Crystal & System & Method & Bond length N-W (at the defect) [Å] \\
\hline
2H-MoS$_{2}$ & pair made of a W-on-Mo substitution and a N-on-S substitution, 2H phase, experimental lattice parameters, 0 charge state, Cs symmetry & RPBE & 2.004 \\